Simulation summary

* perovskite KMgF3 in Pm-3m, neutral Li interstitial, 40-atom cell: r2SCAN (remark: doubtful) net μ_spin per cell 0.298 μB, maximum atom-resolved spin moment 0.004 μB
* ordered Hf₀.₅Zr₀.₅O₂ in P2₁, (001) surface, 15.8 Å thick: PBE ionization potential 4.54 eV
* Ba₂SrTi₃O₉ in Amm2: PBEsol lattice parameter a 3.940 Å, lattice parameter b 5.626 Å, c-axis lattice parameter 16.90 Å
* Hf₃S₄Se₂ in P3̄m1, Sb(Se), site fraction 1/8: PBE+D3(BJ) (remark: doubtful: the moment doesn't fit the electron count, so bands are partly filled on this k-mesh) net μ_spin per cell 0.557 μB, maximum atom-resolved spin moment 0.114 μB
* Mg₅ZnAl₄N₈ in P1: HSE06@PBE calculated energy band gap 3.72 eV
* ordered CdSe₀.₅Te₀.₅ in P4/nmm: r2SCAN atomic volume 25.7 Å3/atom
* Cd3SSeTe in P3m1, neutral Te-on-Se antisite (site 2 of 2), 36-atom cell, from the pure elements: PBE formation energy 0.40 eV
* TaReS₄ in Pm: LDA electron effective mass m* 0.48 m₀
* MnP, (100) film, about 8 Å thick, with As for the outermost P: PBE work function 4.83 eV
* matlockite-type SrFBr in P4/nmm, (100) surface, 6.3 Å thick: PBE0@PBE calculated energy band gap 5.51 eV
* CoCuAl₂ in P4/mmm, (110) surface, 10.1 Å thick: PBEsol net magnetic moment μ 0.09 Bohr magnetons per atom
* TlIn₂P₃ in P3m1, (112̄0) surface, 8.4 Å thick: PBEsol E_vac − E_CBM 4.19 eV
* Ni₅AuZn₆ in Pmmm: PBE average DOS within approximately ±0.4 eV of the Fermi level 0.352 states/eV per atom
* ScNbSi₄ in Amm2: SevenNet-l3i5 (machine-learned potential) G_H 60.93 GPa, isotropic Young's modulus in the Voigt–Reuss–Hill (VRH) scheme 159.0 GPa
* In₂Al₂BAs₅ in Cm, (010) surface, 6.0 Å thick: PET-MAD-S 1.6+D3(BJ) (machine-learned potential) γ_surf 0.83 J/m2
* ordered Sn₀.₂Si₀.₃Ge₀.₅ in Cm, neutral V(Ge) (site 5 of 5), 30-atom simulation cell, with respect to the elemental phases: PBEsol formation energy 1.16 eV
* alpha-CuInSe₂, (110) surface, 8.3 Å thick: PBE+D3(BJ) E_vac − E_CBM 4.18 eV [experiment: CuInSe2 (I-42d): electron affinity = 4.58 eV]
* ScInN2 in P3m1: PET-MAD-S 1.6 (machine-learned potential) atomic volume 15.0 Å3/atom
* Ge₂Si in Cmcm, (001) surface, 16.4 Å film with H-terminated surfaces: HSE06@PBE calculated minimum direct band gap 0.817 eV
* Ba3Zr2SnO9 in Cmmm: PBE D_calc 6.374 g/cm3, average nearest-neighbour interatomic distance 2.269 Å, lattice parameter a 5.939 Å, lattice parameter b 17.81 Å, c-axis lattice parameter 4.221 Å, average distance from Zr to its 6 nearest neighbors 2.107 Å
* MoGeSi in I4mm, neutral Mo(Ge), periodic cell with 27 atoms: LDA mean outward relaxation of the nearest neighbours around the defect -0.010 Å, maximum change in position of a host atom 0.042 Å
* rhombohedral LiNbO₃ in R3c, (112̄0) surface, 7.7 Å thick: HSE06@PBE E_vac − E_CBM 3.58 eV [experiment: LiNbO3 (R3c): electron affinity = 1.5 eV]
* TiSn₂SSe₅ in Cm, freestanding sheet, 1L: LDA average DOS within approximately ±0.2 eV of the Fermi level 0.243 states/eV per atom
* LuNi₄Sn in F4̄3m, neutral Lu(Ni), 24-atom simulation cell, with respect to the elemental phases: PET-OMat-S (machine-learned potential) formation energy 1.16 eV